Q: What does r²SCAN on r²SCAN+rVV10 geometries give for a surface Ir atom (bonded to 9 Ir, and to C of the adsorbate; 0.2 Å above the adsorbate-free surface's top heavy atom; one of 3 alike) beside intact adsorbed Co(CO)3(NO) on bare Ir(111) (coverage 0.98 per nm²) (remark: at best metastable, as a reacted form is lower)?
A: The initial-state Bader charge of Ir (no core hole) is 0.01 e and the Bader charge on Ir in the core-hole state, including the charge of the hole is -0.14 e.